| Formula | Symmetry | Case | Method | Remark | Result |
|---|---|---|---|---|---|
| Si | - | Cd interstitial, net spin 0 μB at charge +2 and 1 μB at charge +1 | HISS | one charge is never the lowest (negative U); such values missed their lab check | emission width at 0 K (electron capture at charge +2) 0.04 eV; emission width at 0 K (hole capture at charge +1) 0.05 eV |
| monoclinic HfO₂ | No. 14 | Cu-on-Hf substitution, net spin 2 μB at charge -1 and 1 μB at charge -2, in a metastable form at charge -2 | hybrid DFT (HSE06) | the spin is unsure; the host also self-traps holes; such values missed their lab check | emission width at 0 K (hole capture at charge -2) 0.49 eV |
| zinc-blende Si₀.₅Ge₀.₅ | - | Co-on-Si substitution, an ordered alloy, net spin 2 μB at charge -1 and 3 μB at charge -2 | HISS | such values missed their lab check | emission width at 0 K (electron capture at charge -1) 0.12 eV |
| 4H-SiC | - | Ir interstitial, net spin 0 μB at charge +3 and 1 μB at charge +2 | DD-r2SCAN | one charge is never the lowest (negative U); such values missed their lab check | emission width at 0 K (electron capture at charge +3) 0.33 eV; emission width at 0 K (hole capture at charge +2) 0.44 eV |
| GaN | - | defect pair of a Ga monovacancy and a Mn-on-Ga substitution, net spin 4 μB at charge +1 and 5 μB at charge 0 | HISS | a lower electronic state was found; the spin is unsure; such values missed their lab check | emission width at 0 K (electron capture at charge +1) 0.56 eV |
| α-Al2O3 | R-3c | interstitial Ru, net spin 1 μB at charge -1 and 0 μB at charge -2 | DFT (r2SCAN) | one charge is never the lowest (negative U); such values missed their lab check | emission width at 0 K (hole capture at charge -2) 0.63 eV |
| β-Si₃N₄ | - | Nb-on-Si substitution, net spin 2 μB at charge -1 and 1 μB at charge -2 | DD-r2SCAN | such values missed their lab check | emission width at 0 K (hole capture at charge -2) 0.65 eV |